{"compound": "HfZrTi₂N₄", "space_group": "Pmmm", "system": "+1.6% biaxial strain in the (010) plane, other dimensions held", "method": "PW91", "density of electronic states g(E) within roughly 0.2 eV on either side of the Fermi level [states/eV per atom]": 0.434}
{"compound": "NbMoS₃Se", "space_group": "P3m1", "method": "PBE+D3(BJ)", "density of electronic states g(E) within roughly 0.2 eV on either side of the Fermi level [states/eV per atom]": 0.455}